At the r2SCAN+rVV10 level, a Cl atom (bonded to Al, and to Ge of the surface) of intact adsorbed AlCl3 on Ge(100)-p(2×2) (clean, buckled dimers) (surface coverage 0.78 nm⁻²) shows a bond length Cl-Al of 2.29 Å, a bond length Cl-Ge (to the surface) of 2.48 Å and a height above the adsorbate-free surface's top heavy atom of 1.5 Å.
According to r2SCAN + transition-state theory with r2SCAN vibrations, the Si adatom on (103)-oriented C11b MoSi$_2$ with a mixed Mo/Si top layer (surface reconstruction not considered) (remark: this method missed its lab check on pure metals' adatoms; may include the magnetism of the slab's underside; this ideal face wouldn't be stable in equilibrium) has a log10 of the defect's own diffusion coefficient in cm²/s at 300 °C (along [010]) of -7.9.
At the r2SCAN-D4/SMD//B3LYP-D4 level, the aqueous cleavage of the Si-N bond of Si(NH2)2(OH)-N(SiH3)2 (a cluster model of silicon nitride) by HF with H3PO4 (3 further explicit waters, etchant at 1 mol/L, its parts already together, associative path) (remark: this method missed its lab check) shows a Gibbs energy of the seventh transition state relative to the separated reactants (Si-N breaks, 25 °C) of -56.9 kJ/mol and a Gibbs energy of the product complex relative to the separated reactants (25 °C) of -113.8 kJ/mol.
According to HSE06 on r2SCAN geometries, an O atom (bonded to 2 In and 1 Ga at 1.84 to 2.29 Å) in amorphous In-Ga oxide (In:Ga = 1:1) (defect-free, quenched sample 5) (remark: such values missed their lab check; a learned potential made the glass) has a quadrupole coupling C_Q of ¹⁷O of 5.16 MHz.
According to rev-vdW-DF2//r2SCAN+rVV10, the reaction 1/2 H2(g) → H(surface) on initially bare Si$_{0.5}$Ge$_{0.5}$(100)-p(2×2) with buckled dimers after adsorption of 1.6 H per nm² (surface area of 1.23 nm² per cell) (remark: r2SCAN+rVV10 missed its lab check on metals; one random arrangement of the alloy) has a mean reaction energy (from zero up to this coverage) of -0.61 eV.
According to DFT-r2SCAN, a-InGaZnO (In:Ga:Zn = 5:1:3) with one O atom replaced by N (O site, d(Zn–O) = 1.91, 1.99 Å and d(In–O) = 2.25 Å in the defect-free cell) (remark: a learned potential made the glass; not checked against measurements, and a related check on crystals missed; one site in one model) has a transition level above valence band (+1/-1) of 0.64 eV.
At the rev-vdW-DF2 level, the band of the skeletal bend at C bonded to three C and Hf (mixed with the skeletal bend at CH bonded to two C and Hf; the higher in wavenumber of 2 such; 3 modes per cell) at the reacting site after the step N-H* + Hf(MeCp)2Me(OMe) → N-Hf(MeCp)2(OMe)* + CH4 on β-Si3N4(0001) with 6.0 NH2 and 6.0 NH per nm² (1.5 nm² cell) (remark: not checked against measurements; the product may have lower forms) shows an infrared intensity (per cell, field normal to the surface) of 2.3 km/mol.
At the rev-vdW-DF2 level, SiHCl$_3$ on Ni-terminated δ-Ni$_2$Si(100) (b < a < c setting) with 13.4 Si nm⁻² preadsorbed (in-plane cell area 1.05 nm²) shows a net Bader charge on the adsorbate of -0.06 e, a work function change on adsorption of 0.10 eV and a highest harmonic wavenumber of the adsorbate of 2191 cm-1.
According to rev-vdW-DF2, the formation of SiH$_3$SiH$_2$* and SiH$_3$* from Si$_3$H$_8$* on the Si-terminated (110) face of Mo$_3$Si precoated with silicon at 8.9 at./nm² (in-plane cell area 1.35 nm²) (remark: this method missed its lab check on clean surfaces' barriers) has an activation barrier from the adsorbed reactant of 0.77 eV, a reverse activation barrier from the separately adsorbed products of 1.95 eV and an energy of the transition state relative to the gas-phase reactant of 0.18 eV.
According to r2SCAN on HSE06 geometries, Ti on Hf's site next to interstitial F in monoclinic HfO2 (P21/c) (charge -2, spin 1/2, about C1 symmetry, nucleus: O with 1 Ti at 1.97 Å and 2 Hf at 2.05 to 2.08 Å, 1.97 Å from the atom with the most spin) (remark: in a test radical the isotropic part was over 25% off the all-electron value) has an isotropic ¹⁷O hyperfine coupling a of 5.09 MHz and an axial ¹⁷O hyperfine coupling b (A∥ = a + 2b) of -0.41 MHz.
At the DFT-r2SCAN level, interstitial-type O defect near the boundary of non-crystalline HfO$_2$ on non-crystalline InGaZn$_4$O$_7$ (in InGaZn$_4$O$_7$ (amorphous), d = 5.1 Å from interface 2, bonded neighbours 2 Ga + 2 Zn and 2 Ga + 2 Zn in charge states 0 and -2, respectively) (remark: one site in one model; the glass itself may hold the carrier; the defect moves or rebonds away from this site; the same calculation in HSE06 missed its lab check) shows a transition level above valence band of amorphous InGaZn4O7 (0/-2) of 0.73 eV.
According to TASK on r2SCAN geometries, GaAlAs$_2$ (P-4m2) doped with cadmium to 3.4×10²⁰ cm⁻³ (3.12% of the gallium sites) (ordered alloy phase, periodic dopants in the neutral charge state, undoped r2SCAN lattice vectors, spin-orbit effects omitted) (remark: not checked against measurements) has a Fermi level below the valence band edge (undoped host with as many holes in rigid bands) of 0.126 eV and a density of states at the Fermi level (undoped host with as many holes in rigid bands) of 4.5e+21 per eV per cm³.
According to r2SCAN+rVV10, the reaction F(g) → F(surface) on F/4H-SiC(11$\bar{2}$0) at 22.4 F per nm², starting from the bare surface (surface area of 1.07 nm² per cell) (remark: this method missed its lab check on metals; a rebuilt layer, which a real surface needn't reach) has a mean reaction energy (from zero up to this coverage) of -5.08 eV.
At the LAK on r2SCAN geometries level, an O atom (bonded to 2 In, 1 Ga and 1 Zn; 3.90 Å from the defect) at an O vacancy with one H 2.1 Å away (charge -1; as H on metal; the missing O was bonded to 2 In, 1 Ga and 1 Zn; the metals nearest to the vacant site are In at 1.3 Å, In at 2.1 Å, Ga at 2.3 Å, Zn at 2.7 Å and Ga at 3.4 Å) in non-crystalline InGaZnO$_4$ formed by cooling at 3 kelvin per picosecond (remark: such values missed their lab check; a learned potential made the glass; metals trap two of the electrons, and in HSE06 such forms are almost never as stable as charge +1) shows a quadrupole coupling C_Q of ¹⁷O of -3.17 MHz.
According to PBEsol on HSE06 geometries, the cadmium-cadmium pair ($\mathrm{Cd_{Ga}}$–$\mathrm{Cd_{Ga}}$) in zinc-blende gallium(III) phosphide (F$\bar{4}$3m) (charge -1, spin 1/2, about C2v symmetry, nucleus: Cd with 4 P at 2.48 to 2.52 Å, part of the defect, 2.52 Å from the atom with the most spin, mean of 2 alike) (remark: the isotropic part lacks core polarization) has an isotropic ¹¹¹Cd hyperfine coupling a of 46.1 MHz and an axial ¹¹¹Cd hyperfine coupling b (A∥ = a + 2b) of -20.1 MHz.
At the DFT-HSE06 level, a Ge dangling bond (backed by three O) with added O near the interface of GeO2 on Ge(001) (3.6 Å into the amorphous GeO2 from interface 2) (remark: one site in one model; the passivant also bonds to other atoms; its rebonding leaves an atom further out short of a bond; this method missed its lab check) shows an isotropic Ge-73 hyperfine coupling of the atom with the most spin (charge state 0) of -289.0 MHz.
At the r2SCAN+rVV10 level, the etch step PF3(g) → F (on 1 Ge) + PF2 (on 1 O) (PF3 breaking its P-F bond) on bare rutile GeO2(110) (1.07 nm² cell) (remark: sensitive to the slab's thickness; so low a frequency is only rough) shows a lower bound on the transition state's imaginary frequency of 149 cm-1.
According to DFT-PBEsol, the band of the antisymmetric deformation of CH3 bonded to N (the higher in wavenumber of 2 such; 2 modes per cell) at the reacting site after the step SiMe3(NMe2) → SiMe3* + NMe2* on clean W(110) surface (in-plane cell area of 1.1 nm²) (remark: not checked against measurements; the product may have lower forms) has an infrared intensity (per cell, field normal to the surface) of 3.3 km/mol.
According to ωB97M-V/SMD//B3LYP-D4, HCl-mediated Ga–N bond scission in the GaN model cluster GaCl$_2$(H$_2$O)-NHGa(OH)$_2$(H$_2$O) in water (3 extra explicit H2O, [preassociated etchant] = 1 M, via initial coordination of the entering group to the metal) (remark: this method missed its lab check; includes the metal's uptake of water; the metal may hold too few waters; forms with a further bridge, which can be much lower, were left out) has an electronic energy of the reactant complex relative to the separated reactants of -85.8 kJ/mol, an electronic energy of the first transition state relative to the separated reactants (Ga-Cl forms) of -60.6 kJ/mol, an electronic energy of the intermediate relative to the separated reactants (with the bond whole and a new group other than water on the metal) of -94.5 kJ/mol, an electronic energy of the second transition state relative to the separated reactants (Ga-N breaks) of -30.3 kJ/mol and an electronic energy of the product complex relative to the separated reactants of -111.3 kJ/mol.
According to RPBE//r2SCAN+rVV10, the reaction AsH3(g) → AsH2* + H* (dissociative adsorption) at two top atoms that face each other across a trough (bare Si and bare Si) on otherwise H-covered Si(110) (1.25 nm² cell) (remark: not checked against measurements) has an adsorption energy before reaction (negative if bound) of 0.11 eV and a reaction energy (from the separated reactants to the product) of -2.09 eV.
At the DFT-r2SCAN level, a Zn atom (neighbours O at 1.93, 1.95 and 1.98 Å; H at 1.67 Å; nearest metal Zn at 2.55 Å; 1.67 Å from the defect) at an O vacancy holding one H (charge +1; as H on metal; the missing O was bonded to 5 Zn; nearest metals Zn at 2.1 Å, Zn at 2.1 Å, Zn at 2.4 Å, Zn at 2.4 Å and Zn at 2.8 Å) in non-crystalline Ga-Zn oxide of metal composition Ga:Zn = 1:5 (remark: such values missed their lab check; a learned potential made the glass) shows a quadrupole coupling C_Q of ⁶⁷Zn of 20.1 MHz and a field-gradient asymmetry η of 0.51.
At the HSE06 on r2SCAN geometries level, a Zn atom (bonded to 4 O; 3.89 Å from the defect) at interstitial H (charge -1; as H on metal; nearest metals Ga at 1.5 Å, Zn at 2.4 Å, Ga at 2.5 Å, Ga at 2.9 Å and Ga at 3.3 Å) in non-crystalline Ga-Zn oxide of metal composition Ga:Zn = 2:1 (remark: such values missed their lab check; a learned potential made the glass; usually not the lowest form at this charge) shows a quadrupole coupling C_Q of ⁶⁷Zn of 23.6 MHz.
According to transition-state theory with Eckart tunneling on ωB97M-V//ωB97X-D3(BJ), the gas-phase protolysis Pt(CH3)(NH2)(CO)2 + NH3 → Pt(NH2)2(CO)2 + CH4 (remark: this method missed its lab check on rates) has a log10 of the rate constant in cm³ molecule⁻¹ s⁻¹ (100 °C, high-pressure limit) of -42.9, a log10 of the rate constant in cm³ molecule⁻¹ s⁻¹ (200 °C, high-pressure limit) of -36.9, a log10 of the rate constant in cm³ molecule⁻¹ s⁻¹ (300 °C, high-pressure limit) of -32.8 and a log10 of the rate constant in cm³ molecule⁻¹ s⁻¹ (400 °C, high-pressure limit) of -29.9.
At the DFT-HSE06 level, the magnesium-magnesium pair ($\mathrm{Mg_{Al}}$–$\mathrm{Mg_{Al}}$) in wurtzite aluminium nitride (charge -1, spin 1/2, about Cs symmetry, nucleus: Mg with 4 N at 2.00 to 2.07 Å, part of the defect, 2.07 Å from the atom with the most spin) (remark: the isotropic part lacks core polarization) shows a principal ²⁵Mg hyperfine value (smallest in size) of 2.18 MHz, a principal ²⁵Mg hyperfine value (middle in size) of 5.74 MHz and a principal ²⁵Mg hyperfine value (largest in size) of 5.88 MHz.